Simulation summary

HSE gives Co substituting for Ca in CaF2 (Fm-3m) (1 in 8) a calculated HOMO-LUMO energy gap ΔE_HL of 6.145 eV, a net spin magnetization integrated over the cell of 3 μB and a highest spin moment of any atom of 2.761 μB.
r²SCAN gives a niobium-for-tungsten substitution (site 3 of 3) in MoW3S2Te6 (Pmm2) (1 in 6) a calculated HOMO-LUMO energy gap ΔE_HL of 0.000 eV.
r²SCAN gives a molybdenum-for-scandium substitution (13-fold site) in ZnSc3N (Imma) (4.17% Mo) a calculated HOMO-LUMO energy gap ΔE_HL of 0.000 eV.
HSE predicts that Ga6PAs2Sb3 (P3m1) has a calculated HOMO-LUMO energy gap ΔE_HL of 0.062 eV.
r²SCAN0 predicts that a chlorine-for-magnesium substitution in MgC2 (P42/mnm) (1 in 16) has a calculated HOMO-LUMO energy gap ΔE_HL of 2.371 eV, a net spin magnetization integrated over the cell of 1 μB and a highest spin moment of any atom of 0.343 μB.
DD-RSH-CAM predicts that a tungsten-for-germanium substitution in chalcopyrite ZnGeP2 (1 in 10) has a calculated HOMO-LUMO energy gap ΔE_HL of 0.855 eV.
DD-r²SCANH predicts that a tantalum-for-lutetium substitution in scheelite VLuO4 (1 in 4) has a calculated HOMO-LUMO energy gap ΔE_HL of 1.664 eV, a net spin magnetization integrated over the cell of 2 μB and a highest spin moment of any atom of 0.968 μB.
HISS predicts that a neutral selenium-on-gallium antisite defect (next to 1 Ga, 1 S and 2 Se) in a sheet of Ga2SeS (32-atom cell) has a calculated HOMO-LUMO energy gap ΔE_HL of 1.411 eV, a net spin magnetization integrated over the cell of 1 μB and a highest spin moment of any atom of 0.454 μB.
r²SCAN gives Sn2Ge4SeTe5 (Pm) a calculated HOMO-LUMO energy gap ΔE_HL of 0.048 eV.
HSE predicts that a neutral vacancy on the boron sublattice (site 1 of 3) in Al2B5N7 (Cm) (42-atom cell) has a calculated HOMO-LUMO energy gap ΔE_HL of 1.757 eV, a net spin magnetization integrated over the cell of 1 μB and a highest spin moment of any atom of 0.544 μB.
r²SCAN+D3(BJ) predicts that an arsenic-for-tellurium substitution in Ga2TeSe (P-6m2) (1 in 8) (remark: doubtful: the moment doesn't fit the electron count, so bands are partly filled on this k-mesh) has a calculated HOMO-LUMO energy gap ΔE_HL of 0.000 eV.
HSE06+D3(BJ) gives a neutral Ga vacancy in GaAlSeS (P-3m1) (32-atom cell) a calculated HOMO-LUMO energy gap ΔE_HL of 0.000 eV.